Formula, Space group, Method, Result
AlRhTi, P-62m, r2SCAN meta-GGA, interband ε_2 at 0.5 eV 28; interband ε_2 at 0.75 eV 38; interband ε_2 at 1 eV 42; interband ε_2 at 1.25 eV 35; interband ε_2 at 1.5 eV 36; interband ε_2 at 2 eV 26
Ti3Ni3GeSi2, P-62m, r2SCAN meta-GGA, interband ε_2 at 0.5 eV 39; interband ε_2 at 0.75 eV 32; interband ε_2 at 1 eV 32; interband ε_2 at 1.25 eV 31; interband ε_2 at 1.5 eV 26; interband ε_2 at 2 eV 20
InAu₄Zr, Cmmm, r2SCAN meta-GGA, interband ε_2 at 3 eV 19; interband ε_2 at 5 eV 10
ordered LaIr₂Sb₀.₅As₁.₅, P-4m2, r2SCAN meta-GGA, interband ε_2 at 3 eV 12; interband ε_2 at 5 eV 9.8
Cr₂MnAsO₈, Cmmm, r²SCAN+U, interband ε_2 at 3 eV 3.4; interband ε_2 at 5 eV 6.3
Sr3Mg4Sn4, Immm, r2SCAN meta-GGA, interband ε_2 at 0.5 eV 1.7; interband ε_2 at 0.75 eV 1.9; interband ε_2 at 1 eV 3.2; interband ε_2 at 1.25 eV 6.7; interband ε_2 at 1.5 eV 11; interband ε_2 at 2 eV 27
Zn₂NiZr, Pmmn, r2SCAN meta-GGA, interband ε_2 at 3 eV 11; interband ε_2 at 5 eV 9.1
Cu₉Mg₂Pr, P6₃/mmc, r2SCAN meta-GGA, interband ε_2 at 0.5 eV 176; interband ε_2 at 0.75 eV 87; interband ε_2 at 1 eV 48; interband ε_2 at 1.25 eV 29; interband ε_2 at 1.5 eV 17; interband ε_2 at 2 eV 8.8
Al₃Zn₅La₂, Ibam, r2SCAN meta-GGA, interband ε_2 at 0.5 eV 36; interband ε_2 at 0.75 eV 21; interband ε_2 at 1 eV 22; interband ε_2 at 1.25 eV 25; interband ε_2 at 1.5 eV 22; interband ε_2 at 2 eV 22
Au₆Pd₇Ca₄, Im-3m, r2SCAN meta-GGA, interband ε_2 at 0.5 eV 79; interband ε_2 at 0.75 eV 34; interband ε_2 at 1 eV 22; interband ε_2 at 1.25 eV 16; interband ε_2 at 1.5 eV 15; interband ε_2 at 2 eV 12
Y3Sc5S8, R-3m, r2SCAN meta-GGA, interband ε_2 at 0.5 eV 11; interband ε_2 at 0.75 eV 3.9; interband ε_2 at 1 eV 2.5; interband ε_2 at 1.25 eV 2.1; interband ε_2 at 1.5 eV 1.7; interband ε_2 at 2 eV 1.5
ZnGa2AlAs4, I-42m, r2SCAN meta-GGA, interband ε_2 at 3 eV 5.3; interband ε_2 at 5 eV 15
Cu₂CaSi, Cmcm, r2SCAN meta-GGA, interband ε_2 at 3 eV 9.9; interband ε_2 at 5 eV 5.2
InAg₂Sr₄, R-3m, r2SCAN meta-GGA, interband ε_2 at 3 eV 4.9; interband ε_2 at 5 eV 3.1
YbZn2As2, P-3m1, r2SCAN meta-GGA, interband ε_2 at 0.5 eV 9.9; interband ε_2 at 0.75 eV 8.7; interband ε_2 at 1 eV 7.3; interband ε_2 at 1.25 eV 5.8; interband ε_2 at 1.5 eV 5.9; interband ε_2 at 2 eV 4.2
ordered ZnGa₂.₂₅Al₂.₇₅, Cmmm, r2SCAN meta-GGA, interband ε_2 at 3 eV 7.3; interband ε_2 at 5 eV 1.4
PtPdNi₂, P4/mmm, r2SCAN meta-GGA, interband ε_2 at 3 eV 11; interband ε_2 at 5 eV 5.2
Sn₄Ir₆La, P-6m2, r2SCAN meta-GGA, interband ε_2 at 0.5 eV 32; interband ε_2 at 0.75 eV 38; interband ε_2 at 1 eV 32; interband ε_2 at 1.25 eV 25; interband ε_2 at 1.5 eV 26; interband ε_2 at 2 eV 22
BaCaZn2Ga2, P-3m1, r2SCAN meta-GGA, interband ε_2 at 0.5 eV 9.1; interband ε_2 at 0.75 eV 16; interband ε_2 at 1 eV 31; interband ε_2 at 1.25 eV 27; interband ε_2 at 1.5 eV 23; interband ε_2 at 2 eV 19
InY₂S, R-3m, r²SCAN+rVV10, interband ε_2 at 3 eV 7.4; interband ε_2 at 5 eV 7.0
Sc6Ni2Cu, Immm, r2SCAN meta-GGA, interband ε_2 at 3 eV 11; interband ε_2 at 5 eV 5.6
Ga₅Mg₆N, R-3c, r2SCAN meta-GGA, interband ε_2 at 3 eV 21; interband ε_2 at 5 eV 5.2
NiGeAs, Pmn21, r2SCAN meta-GGA, interband ε_2 at 0.5 eV 14; interband ε_2 at 0.75 eV 17; interband ε_2 at 1 eV 22; interband ε_2 at 1.25 eV 25; interband ε_2 at 1.5 eV 23; interband ε_2 at 2 eV 29
CoNi, C2/m, r2SCAN meta-GGA, interband ε_2 at 3 eV 15; interband ε_2 at 5 eV 3.9